DFT results

| crystal | space group | system | method | remark | result |
|---|---|---|---|---|---|
| SnSSe | - | 2D form | r2SCAN+D3(BJ) | doubtful | electron affinity 5.02 eV |
| LaIr3B2 | P6/mmm, no. 191 | neutral Va_B, 36-atom host supercell | r2SCAN | - | mean outward shift of the defect site's first shell of neighbours 0.088 Å; largest shift of a host atom 0.149 Å |